{"formula": "CaLuTeSe", "sg": "R3m, rhombohedral", "xc": "PBEsol", "density of states within about 0.2 eV of the Fermi level [states/eV per atom]": 0.370, "mean Fermi velocity [10⁵ m/s]": 6.045, "shear modulus (Hill average) [GPa]": 36.65, "Young's modulus (Hill average) [GPa]": 91.65, "elastic constant C11 [GPa]": 107.9, "elastic constant C12 [GPa]": 29.28}
{"formula": "SrMg2PtGe", "sg": "I4mm", "xc": "PBEsol", "density of states within about 0.2 eV of the Fermi level [states/eV per atom]": 0.460, "shear modulus (Hill average) [GPa]": 26.91, "Young's modulus (Hill average) [GPa]": 70.43, "elastic constant C11 [GPa]": 95.35, "elastic constant C12 [GPa]": 29.97, "elastic constant C13 [GPa]": 50.82}
{"formula": "Cu2In", "sg": "I4/mmm, tetragonal", "xc": "r2SCAN", "density of states within about 0.2 eV of the Fermi level [states/eV per atom]": 0.214, "mean Fermi velocity [10⁵ m/s]": 12.55, "Drude plasma energy (mean over directions) [eV]": 8.202, "Drude plasma energy (in the basal plane) [eV]": 8.784, "Drude plasma energy (along c) [eV]": 6.893, "resistivity times mean free path, ρλ (mean over directions) [10⁻¹⁶ Ω m²]": 9.912}
{"formula": "Cu2SiSe3", "sg": "Imm2, orthorhombic", "xc": "MS1", "density of states within about 0.2 eV of the Fermi level [states/eV per atom]": 0.065}
{"formula": "MoSi2-type Ti2Pd", "xc": "PBEsol", "density of states within about 0.2 eV of the Fermi level [states/eV per atom]": 0.617, "mean Fermi velocity [10⁵ m/s]": 4.159}
{"formula": "TaPt2", "sg": "Immm, orthorhombic", "case": "at 6 GPa", "xc": "PBEsol", "density of states within about 0.2 eV of the Fermi level [states/eV per atom]": 0.490, "mean Fermi velocity [10⁵ m/s]": 6.416}
{"formula": "NbNi2", "sg": "Immm, orthorhombic", "xc": "LDA (VWN)", "density of states within about 0.2 eV of the Fermi level [states/eV per atom]": 0.735, "mean Fermi velocity [10⁵ m/s]": 3.612}
{"formula": "Ba2PdCuAl6", "sg": "R-3m", "xc": "PBEsol", "density of states within about 0.2 eV of the Fermi level [states/eV per atom]": 0.309, "shear modulus (Hill average) [GPa]": 39.44, "Young's modulus (Hill average) [GPa]": 98.24, "elastic constant C11 [GPa]": 130.3, "elastic constant C12 [GPa]": 40.54, "elastic constant C13 [GPa]": 31.62}
{"formula": "Zr4TiCu", "sg": "P4/mmm, tetragonal", "xc": "WC", "density of states within about 0.2 eV of the Fermi level [states/eV per atom]": 1.291}
{"formula": "MoPt", "sg": "P4/mmm, tetragonal", "xc": "r2SCAN", "density of states within about 0.2 eV of the Fermi level [states/eV per atom]": 0.839, "mean Fermi velocity [10⁵ m/s]": 4.628, "shear modulus (Hill average) [GPa]": 151.8, "Young's modulus (Hill average) [GPa]": 388.8, "elastic constant C11 [GPa]": 601.9, "elastic constant C12 [GPa]": 84.28}
{"formula": "ordered SrGa1.5Al0.5", "sg": "P-6m2, hexagonal", "xc": "r2SCAN", "remark": "doubtful", "density of states within about 0.2 eV of the Fermi level [states/eV per atom]": 0.380}
{"formula": "LaCu5", "sg": "F-43m, cubic", "xc": "rSCAN", "density of states within about 0.2 eV of the Fermi level [states/eV per atom]": 0.481}
{"formula": "ZrV2Al2", "sg": "P4/mbm", "xc": "r2SCAN", "density of states within about 0.2 eV of the Fermi level [states/eV per atom]": 0.842}
{"formula": "VO", "sg": "P4/nmm, tetragonal", "case": "+2.25% shear strain between [100] and [001]", "xc": "PBEsol", "density of states within about 0.2 eV of the Fermi level [states/eV per atom]": 0.713, "mean Fermi velocity [10⁵ m/s]": 3.517, "energy relative to the unstrained cell [meV/atom]": 0.267, "shear stress [GPa]": 0.635}
{"formula": "ordered Sn0.3Si0.7", "sg": "I-4m2, tetragonal", "xc": "PBEsol", "density of states within about 0.2 eV of the Fermi level [states/eV per atom]": 0.146}
{"formula": "LaIrSiP", "sg": "P4/nmm, tetragonal", "xc": "HSEsol", "density of states within about 0.2 eV of the Fermi level [states/eV per atom]": 0.277}